Relaxed structures from a DFT study of C on O's site next to Ca on Zr's site in ZrO2 (P21/c); at a 3-fold site of O

They can include metastable forms, forms that only their symmetry keeps from distorting, and reference structures, such as a clean host or a free molecule. Many lattices were held, and may come from another functional. Learned potentials proposed many of the starting structures, and made any amorphous part.

A supercell with the defect (1 C, 1 Ca, 47 O and 23 Zr atoms, charge +4), relaxed in r2SCAN:
72
Lattice="-6.0151 5.2249 5.2704 -6.0151 -5.2249 5.2704 3.43 0 10.5114" pbc="T T T"
Zr -1.382 -0.203 3.639
O -3.139 -1.091 4.661
O -1.033 1.225 5.116
O -0.659 -1.377 5.33
O -5.804 -1.239 5.402
O -5.908 4.065 5.419
O -3.759 0.877 5.538
C -3.422 -0.338 5.663
O -3.843 -3.423 5.993
Zr -2.036 -2.639 6.431
O -3.416 -0.874 6.833
Zr 0.071 0.18 6.785
Zr -5.547 0.248 6.912
O -1.564 1.294 7.705
O -6.629 -3.886 7.754
O -6.841 1.426 7.93
O -1.193 -1.376 7.987
O -6.273 -1.32 8.041
O -6.069 3.87 7.985
O -4.312 0.997 8.412
O -4.305 -4.336 8.626
O 0.784 0.918 8.639
O -9.559 0.921 8.77
Zr 2.48 -0.22 8.983
Zr -2.621 -0.137 8.986
Zr -7.907 -0.261 9.086
Zr -5.471 -2.822 9.404
Zr -5.478 2.345 9.464
O -3.838 -1.65 9.626
O -8.839 -1.858 9.802
O -3.841 3.529 9.788
O -1.955 1.262 10.346
O -7.092 1.215 10.485
O -1.55 -1.272 10.599
O -6.537 -1.304 10.694
O -4.664 1.571 11.226
O -4.737 -3.559 11.268
O 0.343 1.69 11.412
Zr -8.038 -2.37 11.628
Zr -3.068 -2.434 11.611
Zr -3.023 2.828 11.652
Zr -0.901 0.119 11.928
Zr -11.027 0.232 11.981
Zr -5.862 0.16 12.093
O -9.391 -0.993 12.321
O -4.213 -0.959 12.422
O -4.405 4.156 12.438
O 0.846 -0.798 12.62
O -2.447 -3.849 13.042
O -2.255 1.236 13.009
O -7.476 1.259 13.085
O -2.031 4.001 13.165
O -7.036 -1.37 13.28
O -1.855 -1.339 13.276
O -5.116 0.966 13.95
Zr -8.642 -0.267 14.279
Zr -3.453 -0.186 14.284
Zr -1.385 -2.848 14.642
Zr -6.379 -2.814 14.687
Zr -6.405 2.381 14.718
Ca -1.36 2.534 14.676
O -4.693 -1.708 15.02
O -4.832 3.644 15.117
O -2.827 -3.89 15.647
O -7.994 1.247 15.662
O -2.985 1.303 15.849
O -7.491 -1.295 15.894
O -5.731 1.811 16.644
Zr -3.996 -2.398 16.884
Zr -4.004 2.899 16.893
Zr -6.878 0.211 17.317
O -5.123 -0.837 17.641

A supercell with the defect (1 C, 1 Ca, 47 O and 23 Zr atoms, charge +4), relaxed in HSE06:
72
Lattice="-6.0151 5.2249 5.2704 -6.0151 -5.2249 5.2704 3.43 0 10.5114" pbc="T T T"
Zr -1.376 -0.204 3.636
O -3.13 -1.084 4.663
O -1.028 1.23 5.11
O -0.66 -1.376 5.33
O -5.814 -1.242 5.405
O -5.918 4.072 5.428
O -3.772 0.864 5.547
C -3.425 -0.343 5.663
O -3.829 -3.437 5.974
Zr -2.029 -2.645 6.425
O -3.418 -0.883 6.826
Zr 0.072 0.184 6.787
Zr -5.547 0.244 6.914
O -1.557 1.298 7.703
O -6.622 -3.889 7.754
O -6.83 1.425 7.926
O -1.203 -1.379 7.987
O -6.283 -1.318 8.043
O -6.074 3.869 7.989
O -4.317 0.983 8.419
O -4.298 -4.321 8.616
O 0.786 0.925 8.63
O -9.556 0.929 8.749
Zr 2.471 -0.22 8.982
Zr -2.62 -0.141 8.985
Zr -7.911 -0.254 9.079
Zr -5.468 -2.817 9.41
Zr -5.47 2.346 9.464
O -3.84 -1.644 9.64
O -8.848 -1.821 9.838
O -3.843 3.534 9.797
O -1.946 1.253 10.341
O -7.081 1.22 10.481
O -1.552 -1.278 10.605
O -6.535 -1.3 10.701
O -4.665 1.579 11.225
O -4.735 -3.562 11.259
O 0.348 1.68 11.396
Zr -8.026 -2.351 11.638
Zr -3.071 -2.436 11.609
Zr -3.03 2.833 11.652
Zr -0.9 0.115 11.925
Zr -11.02 0.233 11.987
Zr -5.848 0.165 12.095
O -9.39 -0.992 12.346
O -4.214 -0.965 12.431
O -4.408 4.165 12.442
O 0.85 -0.795 12.622
O -2.44 -3.85 13.037
O -2.242 1.233 13.003
O -7.462 1.261 13.08
O -2.046 4.005 13.165
O -7.039 -1.365 13.289
O -1.863 -1.342 13.28
O -5.107 0.969 13.939
Zr -8.644 -0.266 14.281
Zr -3.454 -0.19 14.284
Zr -1.39 -2.856 14.639
Zr -6.377 -2.815 14.693
Zr -6.398 2.374 14.72
Ca -1.357 2.542 14.678
O -4.699 -1.703 15.032
O -4.829 3.638 15.119
O -2.819 -3.891 15.644
O -7.984 1.246 15.66
O -7.502 -1.299 15.899
O -2.979 1.299 15.854
O -5.719 1.793 16.627
Zr -4 -2.4 16.88
Zr -4.004 2.897 16.887
Zr -6.878 0.209 17.32
O -5.139 -0.861 17.66

A supercell with the defect (1 C, 1 Ca, 47 O and 23 Zr atoms, charge +4), relaxed in PBEsol:
72
Lattice="-6.0151 5.2249 5.2704 -6.0151 -5.2249 5.2704 3.43 0 10.5114" pbc="T T T"
Zr -1.374 -0.209 3.635
O -3.132 -1.091 4.657
O -1.035 1.226 5.118
O -0.654 -1.376 5.33
O -5.804 -1.24 5.4
O -5.912 4.07 5.421
O -3.778 0.879 5.549
C -3.427 -0.34 5.666
O -3.836 -3.428 5.983
Zr -2.029 -2.636 6.424
O -3.414 -0.884 6.841
Zr 0.068 0.187 6.785
Zr -5.55 0.247 6.914
O -1.562 1.299 7.711
O -6.624 -3.887 7.753
O -6.84 1.428 7.928
O -1.19 -1.376 7.985
O -6.281 -1.325 8.04
O -6.066 3.863 7.983
O -4.318 0.976 8.427
O -4.304 -4.338 8.628
O 0.785 0.918 8.636
O -9.559 0.921 8.761
Zr 2.48 -0.221 8.98
Zr -2.615 -0.146 8.985
Zr -7.909 -0.268 9.083
Zr -5.471 -2.828 9.407
Zr -5.48 2.337 9.463
O -3.836 -1.655 9.633
O -8.848 -1.847 9.822
O -3.838 3.521 9.781
O -1.956 1.258 10.348
O -7.088 1.213 10.482
O -1.547 -1.272 10.596
O -6.533 -1.299 10.692
O -4.671 1.588 11.239
O -4.74 -3.551 11.27
O 0.345 1.689 11.401
Zr -8.023 -2.356 11.635
Zr -3.068 -2.425 11.608
Zr -3.023 2.837 11.649
Zr -0.906 0.125 11.927
Zr -11.023 0.239 11.983
Zr -5.861 0.17 12.096
O -9.384 -0.985 12.33
O -4.213 -0.954 12.422
O -4.399 4.172 12.429
O 0.849 -0.791 12.615
O -2.448 -3.847 13.04
O -2.256 1.241 13.006
O -7.473 1.263 13.086
O -2.034 4.002 13.165
O -7.03 -1.367 13.284
O -1.857 -1.338 13.272
O -5.117 0.959 13.953
Zr -8.638 -0.273 14.279
Zr -3.451 -0.19 14.284
Zr -1.389 -2.853 14.639
Zr -6.381 -2.822 14.691
Zr -6.406 2.372 14.719
Ca -1.367 2.538 14.681
O -4.692 -1.711 15.02
O -4.826 3.633 15.106
O -2.825 -3.891 15.646
O -7.994 1.246 15.663
O -2.988 1.301 15.848
O -7.493 -1.294 15.895
O -5.728 1.808 16.64
Zr -3.996 -2.392 16.882
Zr -4.002 2.903 16.89
Zr -6.884 0.219 17.317
O -5.133 -0.845 17.645

A supercell with the defect (1 C, 1 Ca, 47 O and 23 Zr atoms, charge +4), relaxed in RPBE:
72
Lattice="-6.0151 5.2249 5.2704 -6.0151 -5.2249 5.2704 3.43 0 10.5114" pbc="T T T"
Zr -1.379 -0.205 3.637
O -3.142 -1.1 4.648
O -1.036 1.22 5.118
O -0.654 -1.38 5.333
O -5.8 -1.237 5.401
O -5.895 4.059 5.412
O -3.759 0.886 5.536
C -3.429 -0.341 5.659
O -3.847 -3.422 5.998
Zr -2.037 -2.639 6.43
O -3.427 -0.884 6.838
Zr 0.071 0.177 6.784
Zr -5.554 0.258 6.913
O -1.567 1.295 7.704
O -6.637 -3.882 7.754
O -6.855 1.436 7.935
O -1.191 -1.376 7.988
O -6.266 -1.318 8.042
O -6.059 3.869 7.981
O -4.305 1.014 8.4
O -4.301 -4.334 8.626
O 0.785 0.914 8.646
O -9.568 0.907 8.786
Zr 2.484 -0.227 8.983
Zr -2.624 -0.137 8.987
Zr -7.909 -0.268 9.088
Zr -5.473 -2.825 9.403
Zr -5.479 2.342 9.465
O -3.844 -1.644 9.624
O -8.82 -1.891 9.771
O -3.847 3.536 9.787
O -1.962 1.265 10.345
O -7.097 1.211 10.484
O -1.547 -1.269 10.596
O -6.532 -1.303 10.694
O -4.656 1.562 11.224
O -4.733 -3.565 11.272
O 0.333 1.703 11.433
Zr -8.038 -2.373 11.625
Zr -3.066 -2.43 11.612
Zr -3.018 2.827 11.653
Zr -0.9 0.122 11.929
Zr -11.028 0.235 11.977
Zr -5.863 0.163 12.093
O -9.395 -1 12.301
O -4.216 -0.962 12.421
O -4.41 4.14 12.441
O 0.847 -0.791 12.616
O -2.459 -3.852 13.041
O -2.258 1.237 13.011
O -7.482 1.257 13.087
O -2.021 3.996 13.164
O -7.032 -1.372 13.28
O -1.846 -1.34 13.274
O -5.112 0.973 13.955
Zr -8.64 -0.272 14.278
Zr -3.451 -0.188 14.287
Zr -1.39 -2.853 14.642
Zr -6.38 -2.82 14.683
Zr -6.406 2.38 14.717
Ca -1.352 2.526 14.668
O -4.693 -1.711 15.011
O -4.838 3.652 15.118
O -2.84 -3.893 15.649
O -8.001 1.246 15.659
O -2.994 1.307 15.843
O -7.484 -1.293 15.893
O -5.74 1.823 16.659
Zr -3.999 -2.392 16.887
Zr -4.005 2.906 16.893
Zr -6.881 0.214 17.313
O -5.115 -0.819 17.625
